First-principles data

Q: What does mBJ give for VCoNiSi3 (R3m) (remark: doubtful: the gap is so narrow that the bands may be crossed or inverted)?
A: The calculated band gap is 0.07 eV.

Q: What does PET-MAD-S 1.6 (machine-learned potential) give for Ag₂Al₅Cu (Cmmm, No. 65) ((010) biaxial strain, ε_∥ = -2.25%, ε_⊥ = 0)?
A: The energy relative to the unstrained cell is 12.44 meV/atom and the mean in-plane stress, positive in tension is -6.011 GPa.

Task: estimate the optB88-vdW result for Al₂CuIr (Cmme, No. 67).
Answer: volume 13.8 Å³/atom

Task: estimate the DFT-PBEsol result for Pb₂STe (Cmmm, No. 65) (remark: doubtful: it relaxed to a cell whose proportions differ from the given one's by over 8%).
Answer: energy of formation -0.44 eV/atom

Task: estimate the DFT-PBEsol result for Pd4In3Sn2 (C2/m).
Answer: density of states within about 0.2 eV of the Fermi level 0.369 states/eV per atom

Task: estimate the PBEsol+D3(BJ) result for F₆GaK₂Li (Fm3̄m, No. 225) (external pressure of 10 GPa).
Answer: mean electron mass 0.69 m_e

Task: estimate the DFT-PBEsol result for Bi₃IO₄ (P4/mmm, No. 123).
Answer: static permittivity 35.5

Task: estimate the GW (G0W0@r2SCAN) result for HgPb₃SnTe₅ (R3m, No. 160).
Answer: calculated band gap 0.33 eV